Simulation summary

With HSE06+D3(BJ)//r2SCAN+rVV10, we obtain for a single Zn adatom on bare α-quartz SiO2(0001), closed by siloxane bridges (remark: the same calculation in r2SCAN+rVV10 missed its lab check on metal adatoms) an adatom adsorption energy, E_ads = E(slab+atom) − E(slab) − E(atom) of -0.235 eV.